DFT results

TASK gives Ga$_{3}$AsBi$_{2}$ (Cmc2$_{1}$) an electronic density of states near the Fermi level (within about 0.4 eV) of 0.028 states/eV per atom.
hybrid DFT (HSE06) predicts that NaCuS (P6$_{3}$/mmc) has an elastic stiffness constant C$_{13}$ of 17.67 GPa, an elastic stiffness constant C$_{33}$ of 47.81 GPa, an elastic stiffness constant C$_{44}$ of 16.50 GPa, a VRH Poisson's ratio of 0.272, a polycrystalline P-wave velocity of 4.769 km/s and a transverse acoustic velocity v$_{T}$ in polycrystalline form of 2.671 km/s.
HSE12+SOC predicts that W$_{2}$MoAl (Ama2) has a theoretical bandgap of 0.0 eV.
r2SCAN+rVV10 predicts that LaLuNb$_{2}$O$_{8}$ (Cm) (-1% equibiaxial strain in (001)) has a theoretical lowest direct bandgap of 3.538 eV.
PET-OMat-S (machine-learned potential) gives Rh$_{2}$CuTi$_{3}$ (Cmmm) a V/N of 15 A^3/atom.
DFT-PBEsol gives InGa$_{5}$N$_{6}$ (P3m1) a min. optical phonon freq. at Γ (imag. as negative) of 61.14 cm^-1.
r2SCAN+SOC predicts that TaNb$_{3}$Ni$_{2}$ (Amm2) (-2.4% equibiaxial strain in (100)) has a V/N of 15 A^3/atom.
hybrid DFT (HSE06) predicts that AlGeP (P3m1) has a theoretical lowest direct bandgap of 1.789 eV.
DFT (LDA) predicts that GeSe2 (R-3m) (on the lattice of PtSe2) has a theoretical bandgap of 0.0 eV. Measurements on unstrained GeSe2 (amorphous) find an optical gap of 2.1 eV (298 K).
DFT (r2SCAN) predicts that A15 triniobium germanide (-1.5% uniaxial strain parallel to [110]) has an electronic density of states near the Fermi level (within about 0.2 eV) of 1.201 states/eV per atom and a stress along the uniaxial loading direction (positive for tension) of -1.456 GPa.
optB88-vdW gives Cu$_{2}$ZnSnS$_{2}$Se$_{2}$ (C2) a V/N of 22 A^3/atom.
hybrid DFT (HSE06) predicts that B1 lead monoselenide (under +3.6% shear between [001] and [110]) (remark: without LO-TO splitting) has a highest Γ-point phonon frequency of 40 cm^-1. Measurements on unstrained PbSe (Fm-3m) find a zone-centre TO phonon of 44 cm⁻¹ (300 K).